First-principles data

Crystal; Case; Method; Remark; ²H quadrupole coupling C_Q (eQV_zz/h) [MHz]; EFG tensor asymmetry
amorphous InGaZnO4 (cooled at 3 K/ps); "H atom (of a hydroxyl; nearest O at 0.972 and 2.17 Å; its O has Zn at 2.04 Å (which has 5 O), Ga at 2.06 Å (5 O), Zn at 2.15 Å (6 O)) at interstitial H (charge -1; as a hydroxyl; nearest metals Zn at 2.5 Å, Zn at 2.6 Å, Ga at 2.7 Å, Zn at 2.8 Å and Ga at 3.2 Å)"; DFT-r2SCAN; "such values missed their lab check, which had only other elements; a learned potential made the glass; metals trap two of the electrons, and in HSE06 such forms are almost never as stable as charge +1; includes a lasting rearrangement of the glass"; 0.275; 0.05